Calculated properties

| compound | space group | functional | calculated band gap E<sub>g</sub> [eV] |
|---|---|---|---|
| tetragonal thallium rhenium oxide (TlReO<sub>4</sub>) | I4<sub>1</sub>/a | HSE06 hybrid DFT | 3.75 |
| orthorhombic potassium sodium gallium arsenide (K<sub>2</sub>NaGaAs<sub>2</sub>) | Ibam | DD-r²SCANH with spin-orbit coupling | 2.00 |
| rhombohedral sodium lithium lutetium oxide (NaLiLu<sub>2</sub>O<sub>4</sub>) | R3m | HSE06 hybrid DFT | 5.04 |
| AcPuSn | I4/mmm | DFT (PBE) | 0.00 |
| BaPb(CO3)2 | Pm | DD-RSH-CAM with spin-orbit coupling | 6.25 |
| LiAl(SO4)2 | P-4 | r2SCAN meta-GGA | 6.65 |
| tetragonal thallium copper zirconium telluride (Tl<sub>2</sub>Cu<sub>2</sub>ZrTe<sub>4</sub>) | P4<sub>2</sub>/mcm | HSE06 hybrid DFT | 0.91 |
| orthorhombic Co<sub>2</sub>As<sub>2</sub>O<sub>7</sub> | Amm2 | r²SCAN+U | 2.79 |